melt-quenched amorphous S₃₄Sb₅Se₆₁ / r2SCAN+rVV10 (remark: a learned potential made the glass; this method failed its lab check; its conductivities tend to be low) / Allen-Feldman thermal conductivity at 300 K 0.130 W/m·K / thermal diffusivity a (T = 300 K) 0.100 mm²/s